1. Au₃BiMg₂ (P4/mmm, tetragonal): r2SCAN+SOC (remark: doubtful: it includes the strain energy of another functional's geometry) ΔE_f -0.34 eV per atom
2. Al₂CaIn₂SrTe₈ (P422, tetragonal): LDA (remark: doubtful: it includes the strain energy of another functional's geometry) ΔE_f -0.76 eV per atom
3. Ca₅Ga₂N₄ (Cmce, orthorhombic): PET-MAD-S 1.6+D3(BJ) (machine-learned potential) ΔE_f -1.01 eV per atom
4. Hf2TiTe6 (C2/m): HSE06+D3(BJ) (remark: doubtful: it includes the strain energy of another functional's geometry) ΔE_f -0.88 eV per atom
5. titanium digermanide (TiGe₂) (P6₂22, hexagonal): PBEsol ΔE_f -0.51 eV per atom
6. AgCu₃Ga₄Pt₈ (Immm, orthorhombic): PET-OMAD-S (machine-learned potential) ΔE_f -0.46 eV per atom
7. Hf₃S₄Se₂ (P31m, trigonal): rev-vdW-DF2 (remark: doubtful: it includes the strain energy of another functional's geometry) ΔE_f -1.67 eV per atom
8. LaLuNi₂Sn (Cmmm, orthorhombic): PBEsol ΔE_f -0.56 eV per atom
9. ClF₄Ge₂IK₂ (Pm, monoclinic): LDA (remark: doubtful: it includes the strain energy of another functional's geometry) ΔE_f -2.13 eV per atom
10. Br₃LiSn (P2₁/m, monoclinic): r²SCAN ΔE_f -1.27 eV per atom
11. In₂O₅Zn₂ (R3m, rhombohedral): HSE06 ΔE_f -1.51 eV per atom
12. AsBiPSb (P1, triclinic): MACE-MPA-0 (machine-learned potential) ΔE_f 0.04 eV per atom